First-principles data

## ReNb3Zr2 (R-3m)
r2SCAN meta-GGA results
net moment: 0.00 μB/atom

## K3OCl (Pnma)
r²SCAN+rVV10 results
net moment: 0.00 μB/atom